Computed values

Calculations on gaseous InMe(PH3)⁻ (doublet, anion of: methyl(phosphine)indium) with ωB97X-D3(BJ) (remark: more diffuse functions might bind the anion more) yield a zero-point vibrational energy (ZPVE) of 1.614 eV.
Calculations on gaseous SnH3(NEt2)⁻ (doublet, anion of: (diethylamido)trihydridotin) with ωB97X-D3(BJ) (remark: the ion is at best metastable) yield a zero-point vibrational energy (ZPVE) of 4.225 eV.
With ωB97X-D3(BJ), we obtain for gaseous SiCl2(SMe) (name: dichloro(methanethiolato)silicon) a zero-point vibrational energy (ZPVE) of 1.184 eV, an ω_min (harmonic) of 63 cm-1 and a highest harmonic vibrational frequency of 3186 cm-1.
Calculations on gaseous Hf(NH2)(NMe2) (name: amido(dimethylamido)hafnium) with ωB97X-D3(BJ) yield a zero-point vibrational energy (ZPVE) of 2.884 eV.
With ωB97X-D3(BJ), we obtain for gaseous IrF3(OH)⁺ (singlet, cation of: trifluoro(hydroxo)iridium) (remark: a ground state's spin is unsure) a zero-point vibrational energy (ZPVE) of 0.590 eV, an ω_min (harmonic) of 126 cm-1 and a highest harmonic vibrational frequency of 3543 cm-1.
With ωB97X-D3(BJ), we obtain for gaseous SnFI2 (name: fluorodiiodotin) a zero-point vibrational energy (ZPVE) of 0.083 eV.
Calculations on gaseous SnF4(OMe2)⁺ (doublet, in loosely held pieces, cation of: (dimethyl ether)tetrafluorotin) with ωB97X-D3(BJ) yield a zero-point vibrational energy (ZPVE) of 2.335 eV.
With ωB97X-D3(BJ), we obtain for gaseous AlBr⁻ (doublet, anion of: aluminium monobromide) a zero-point vibrational energy (ZPVE) of 0.017 eV and a vibrational frequency (harmonic) of 275 cm-1.
Calculations on gaseous SeHBr⁺ (doublet, cation of: bromohydridoselenium) with ωB97X-D3(BJ) yield a zero-point vibrational energy (ZPVE) of 0.224 eV.
With ωB97X-D3(BJ), we obtain for gaseous Rh(PMe3)⁻ (singlet, anion of: (trimethylphosphine)rhodium) (remark: more diffuse functions might bind the anion more; the ion is at best metastable) a zero-point vibrational energy (ZPVE) of 3.100 eV.
Calculations on gaseous Fe(CO)3(NMe3)⁻ (doublet, anion of: tricarbonyl(trimethylamine)iron) with ωB97X-D3(BJ) yield a zero-point vibrational energy (ZPVE) of 3.988 eV.
Calculations on gaseous In(iPr-fmd)2⁺ (singlet, cation of: bis(N,N'-diisopropylformamidinato)indium) with ωB97X-D3(BJ) yield a zero-point vibrational energy (ZPVE) of 11.872 eV.
With ωB97X-D3(BJ), we obtain for gaseous MgF⁺ (singlet, cation of: magnesium monofluoride) a zero-point vibrational energy (ZPVE) of 0.051 eV and a vibrational frequency (harmonic) of 817 cm-1.
Calculations on gaseous IrOCl3 (name: trichlorooxoiridium) with ωB97X-D3(BJ) yield a zero-point vibrational energy (ZPVE) of 0.191 eV, an ω_min (harmonic) of 78 cm-1 and a highest harmonic vibrational frequency of 1045 cm-1.
With ωB97X-D3(BJ), we obtain for gaseous ZnEt2(NH3)⁺ (doublet, cation of: amminediethylzinc) a zero-point vibrational energy (ZPVE) of 4.526 eV.
Calculations on gaseous RhI(CO)2⁺ (doublet, cation of: dicarbonyliodorhodium) with ωB97X-D3(BJ) yield a zero-point vibrational energy (ZPVE) of 0.466 eV, an ω_min (harmonic) of 60 cm-1 and a highest harmonic vibrational frequency of 2295 cm-1.
Calculations on gaseous Rh(CO)⁺ (triplet, cation of: carbonylrhodium) with ωB97X-D3(BJ) yield a zero-point vibrational energy (ZPVE) of 0.202 eV.
With ωB97X-D3(BJ), we obtain for gaseous C2F5CN (name: pentafluoropropionitrile) a zero-point vibrational energy (ZPVE) of 0.969 eV.
With ωB97X-D3(BJ), we obtain for gaseous FeI2(CO)4 (name: tetracarbonyldiiodoiron) a zero-point vibrational energy (ZPVE) of 0.993 eV.
With ωB97X-D3(BJ), we obtain for gaseous MnF4⁻ (quintet, anion of: manganese tetrafluoride) a zero-point vibrational energy (ZPVE) of 0.216 eV, an ω_min (harmonic) of 85 cm-1 and a highest harmonic vibrational frequency of 639 cm-1.
With ωB97X-D3(BJ), we obtain for gaseous ZnCl(dmae) (name: chloro(2-dimethylaminoethoxo)zinc) a zero-point vibrational energy (ZPVE) of 4.006 eV.
With ωB97X-D3(BJ), we obtain for gaseous CFBrI2⁺ (doublet, rearranged, cation of: bromofluorodiiodomethane) a zero-point vibrational energy (ZPVE) of 0.246 eV, an ω_min (harmonic) of 115 cm-1 and a highest harmonic vibrational frequency of 1181 cm-1.
Calculations on gaseous ZnCl2⁻ (doublet, anion of: zinc dichloride) with ωB97X-D3(BJ) yield a zero-point vibrational energy (ZPVE) of 0.042 eV.
Calculations on gaseous Fe(CO)3(NCMe)⁺ (quartet, cation of: (acetonitrile)tricarbonyliron) with ωB97X-D3(BJ) (remark: a ground state's spin is unsure) yield a zero-point vibrational energy (ZPVE) of 1.896 eV.
Calculations on gaseous Ru(PhEt)(C4H6) (name: (butadiene)(ethylbenzene)ruthenium) with ωB97X-D3(BJ) yield a zero-point vibrational energy (ZPVE) of 6.799 eV.
With ωB97X-D3(BJ), we obtain for gaseous CHFBr2 (name: dibromofluoromethane) a zero-point vibrational energy (ZPVE) of 0.565 eV, an ω_min (harmonic) of 175 cm-1 and a highest harmonic vibrational frequency of 3188 cm-1.
Calculations on gaseous Si(nPr)Cl2 (name: dichloro(propyl)silicon) with ωB97X-D3(BJ) yield a zero-point vibrational energy (ZPVE) of 2.680 eV.
With ωB97X-D3(BJ), we obtain for gaseous TiCl4(PH3)⁺ (doublet, in loosely held pieces, cation of: tetrachloro(phosphine)titanium) (remark: DFT may falsely share the charge between the ion's pieces) a zero-point vibrational energy (ZPVE) of 0.884 eV.
With ωB97X-D3(BJ), we obtain for gaseous VMe (name: methylvanadium) a zero-point vibrational energy (ZPVE) of 0.912 eV, an ω_min (harmonic) of 453 cm-1 and a highest harmonic vibrational frequency of 3093 cm-1.
With ωB97X-D3(BJ), we obtain for gaseous SiH2(vinyl) (name: dihydrido(vinyl)silicon) a zero-point vibrational energy (ZPVE) of 1.572 eV, an ω_min (harmonic) of 195 cm-1 and a highest harmonic vibrational frequency of 3228 cm-1.
Calculations on gaseous WF3Cl3⁻ (doublet, anion of: trichlorotrifluorotungsten) with ωB97X-D3(BJ) yield a zero-point vibrational energy (ZPVE) of 0.283 eV, an ω_min (harmonic) of 92 cm-1 and a highest harmonic vibrational frequency of 681 cm-1.
With ωB97X-D3(BJ), we obtain for gaseous AlH2(NH3)⁻ (singlet, in loosely held pieces, anion of: amminedihydridoaluminium) a zero-point vibrational energy (ZPVE) of 1.268 eV, an ω_min (harmonic) of 120 cm-1 and a highest harmonic vibrational frequency of 3598 cm-1.